{"compound": "Al(CH2CHCH2)Cl2* → Al(CH2CHCH2)Cl* + Cl* on Al/Co-terminated CoAl(110)", "method": "rev-vdW-DF2", "remark": "this method puts whole depositions too far uphill", "surface reaction energy ΔE, each adsorbate in its own cell [eV]": -0.19}